First-principles data

| compound | case | theory | remark | result |
|---|---|---|---|---|
| a free-standing (001) film of 6 cation layers cut from monoclinic (P21/c) ZrO2 | 2×1 cell, bare, doped with 1 Nb for Zr and 1 N for O per 54 Å² cell, dopants in the outermost cation layer | one-shot HSE06 on r2SCAN+rVV10 orbitals and geometries | not checked against measurements | solution energy (taking up monoclinic NbON and giving off monoclinic ZrO2) -0.199 eV per Nb |
| β-Si₃N₄(0001) with NH₂ and NH coverages of 6.0 and 6.0 nm⁻² | etch step (*N)2(*NH)TiF + HF(g) + H2O(g) → (*N)2TiF2···*NH2 + H2O(g) (HF adding across the Ti-N back bond (to *NH), with H2O as the proton's relay; Ti in place of the reacting Si atom), 1.50 nm² cell | r2SCAN+rVV10 | this method missed its lab check on barriers; a lower path may exist | activation barrier (from the adsorbed state) 0.97 eV |